Computed values

Crystal  Case  Functional  Remark  Electronic adsorption energy ΔE_ads, exothermic negative [eV]
ZnMe2 adsorbed on fluorinated α-Al2O3(0001), with 15.3 bridging F per nm²  0.73 intact molecules per nm²  rev-vdW-DF2//r²SCAN+rVV10  not checked against measurements  -0.23